compound; symmetry; method; V/N [Å³ per atom]
Ti₃VO₈; P4̄m2, #115; GGA-PBE; 11.5